Within r2SCAN+rVV10, an unsupported 8-cation-layer Hf0.5Zr0.5O2 (112) slab cleaved from the tetragonal P42/nmc phase (hkl relative to a 3.6 Å × 3.6 Å × 5.2 Å cell, alternating Hf and Zr cation planes, each surface covered with 5 H2O per 37 Å² cell) (remark: not checked against measurements; it may have no barrier to the lower form; some molecules are loosely bound and turn easily; sensitive to the arrangement of H; only metastable) is found to have an effective coordination number in cation layer 1, counted from the surface with the higher vacuum level of 6.4, an effective coordination number in cation layer 2, counted from the surface with the higher vacuum level of 6.1, an effective coordination number in cation layer 3, counted from the surface with the higher vacuum level of 6.3, an effective coordination number in cation layer 4, counted from the surface with the higher vacuum level of 6.3, an effective coordination number in cation layer 5, counted from the surface with the higher vacuum level of 6.5 and an effective coordination number in cation layer 6, counted from the surface with the higher vacuum level of 6.2.
Within r2SCAN+rVV10, a free-standing (0001) film of hexagonal La2O3, space group P-3m1, 4 cation layers thick (p(2×2), on each face 3 O each exchanged for 2 F per 53 Å² cell, hkl on a = 3.9, b = 3.9, c = 6.1 Å) (remark: not checked against measurements; the film left that phase as it relaxed, and what it became depends on the search; the phase may yet survive in DFT) is found to have a CN_eff (cation layer 1 from the surface, two-face average) of 6.1 and a CN_eff (cation layer 2 from the surface, two-face average) of 6.4.